{"compound": "LaScCu2Ga2", "space_group": "No. 164", "system": "at 3 GPa", "method": "PET-OMAD-S (machine-learned potential)", "remark": "without LO-TO splitting", "highest zone-center phonon frequency [cm-1]": 227}